Calculated properties

Calculations on ordered GaTe0.5Se0.5 (P63mc, hexagonal) with PBE+D3(BJ) yield a conduction-band effective mass of 0.09 mₑ.
Calculations on Al6P3As2Sb (C2, monoclinic) with PBE yield a conduction-band effective mass of 0.29 mₑ.
Calculations on ordered AlP0.5As0.5 (R3m, rhombohedral) with TPSS yield a conduction-band effective mass of 0.32 mₑ.
Calculations on InAl4ScN6 (C2/m, monoclinic) with r2SCAN yield a conduction-band effective mass of 0.60 mₑ.
With LDA, we obtain for a nanosheet of BN (P-6m2, hexagonal) (5 layers) a conduction-band effective mass of 0.53 mₑ.
With r2SCAN, we obtain for ZrAl2O5 (Cmcm, orthorhombic) a conduction-band effective mass of 1.45 mₑ.
With PBE, we obtain for Al3GaZnMgO8 (R3m, rhombohedral) a conduction-band effective mass of 0.33 mₑ.
With PBE, we obtain for Fe2MoHfSb2 (R3m, rhombohedral) a conduction-band effective mass of 0.39 mₑ.
Calculations on Ti2ZrGeO8 (Pm, monoclinic) with revPBE yield a conduction-band effective mass of 1.71 mₑ.
Calculations on a nanosheet of rhombohedral Bi2Se3 (3 layers) with PBE+D3(BJ) yield a conduction-band effective mass of 0.10 mₑ.
With r2SCAN, we obtain for InAlO3 (R3c, rhombohedral) a conduction-band effective mass of 0.31 mₑ.
With PBE, we obtain for Sn2Mg4SiGeN8 (P1, triclinic) a conduction-band effective mass of 0.22 mₑ.
With PBE+D3(BJ), we obtain for a nanosheet of BiSbSe3 (C2/m, monoclinic) (1 layer) a conduction-band effective mass of 0.17 mₑ.
With PBE+D3(BJ), we obtain for a nanosheet of 3R-MoS2 (2 layers) (remark: doubtful) a conduction-band effective mass of 0.49 mₑ.
Calculations on HgZnCu4Si2Se8 (C2, monoclinic) with PBE (remark: doubtful: the gap is so narrow that the bands may be inverted) yield a conduction-band effective mass of 0.05 mₑ.
Calculations on SnAl2Cd3O8 (Cm, monoclinic) with PBE yield a conduction-band effective mass of 0.21 mₑ.